S vacancy in the near-interface region of amorphous SiO2 on a single MoS2 layer, depth 1.5 Å in the MoS2 monolayer from interface 2, 3 Mo neighbours / TASK (remark: one site in one model; shallow levels aren't counted; a nearby site is lower; the defect moves or rebonds away from this site; a broken-symmetry spin state) / energetically favoured charge state with the Fermi level at the valence-band maximum of single-layer MoS2 0.00 e / thermodynamically stable charge state q at E_F = E_c of monolayer MoS2 -1 e
an O dangling bond (backed by two Hf) near the interface of amorphous HfO2 on monolayer MoS2, 1.2 Å into the amorphous HfO2 from interface 1 / HISS (remark: one site in one model; shallow levels aren't counted) / energetically favoured charge state with the Fermi level at the valence-band maximum of single-layer MoS2 0.00 e / thermodynamically stable charge state q at E_F = E_c of monolayer MoS2 -1 e
a Mo vacancy near the interface of h-BN on monolayer MoS2, 3.1 Å into the monolayer MoS2 from interface 2, at a site bonded to 6 S / TASK (remark: one site in one model; shallow levels aren't counted; the carrier is trapped on other atoms nearby; a broken-symmetry spin state) / energetically favoured charge state with the Fermi level at the valence-band maximum of single-layer MoS2 0.00 e / thermodynamically stable charge state q at E_F = E_c of monolayer MoS2 -2 e